First-principles data

Compound	Symmetry	System	Method	Remark	Result
monoclinic AlNbO4	C2/m	on the lattice of GaNbO4	SCAN	-	orientationally averaged effective hole mass (harmonic average) 3.293 mₑ
PbSiCTe	R3m	-	DFT (LDA)	without LO-TO splitting	top zone-centre optical mode 919 cm^-1